We ran HSE06 on Ti3Ag5 [No. 38] and found that its formation enthalpy is 0.11 eV atom⁻¹.
When SrMg2Sb2 [No. 139] is calculated with SCAN, the formation enthalpy is -0.73 eV atom⁻¹.
When Ta2Cu [No. 139] is calculated with RPA@r²SCAN, the formation enthalpy is 0.09 eV atom⁻¹.
We ran PET-OMat-S (machine-learned potential) on FeCo2Pb [Fm-3m] and found that its formation enthalpy is 0.34 eV atom⁻¹.
When CaTi2O5 [C2] is calculated with HSE06, the formation enthalpy is -3.23 eV atom⁻¹.
When TaTiRu10 [No. 44] is calculated with AM05 (remark: doubtful: it includes the strain energy of another functional's geometry), the formation enthalpy is -0.09 eV atom⁻¹.
When K2HSBr [No. 11] is calculated with LDA, the formation enthalpy is -1.43 eV atom⁻¹.
We ran PET-MAD-S 1.6 (machine-learned potential) on AgBa2TlI6 [No. 146] and found that its formation enthalpy is -1.56 eV atom⁻¹.
We ran HSE06 on Ca8AgPd3 [No. 89] and found that its formation enthalpy is -0.47 eV atom⁻¹.
We ran MACE-MPA-0 (machine-learned potential) on Y4VP2Se [P2/m] and found that its formation enthalpy is -0.97 eV atom⁻¹.
We ran WC on MgBeZn2O4 [No. 121] (remark: doubtful: it includes the strain energy of another functional's geometry) and found that its formation enthalpy is -2.06 eV atom⁻¹.
When MgInZr8Cu2 [No. 139] is calculated with r²SCAN+SOC, the formation enthalpy is -0.16 eV atom⁻¹.
We ran PET-OMat-S (machine-learned potential) on Ga2STe2 [No. 44] and found that its formation enthalpy is -0.42 eV atom⁻¹.
When Li3Ti3Ir3Sn2Si [No. 44] is calculated with RPA@r²SCAN, the formation enthalpy is -0.76 eV atom⁻¹.
When LiLaTe2 [No. 166] is calculated with rev-vdW-DF2, the formation enthalpy is -1.38 eV atom⁻¹.
We ran PET-OMAD-S (machine-learned potential) on In2ZnGeN4 [No. 82] and found that its formation enthalpy is -0.15 eV atom⁻¹.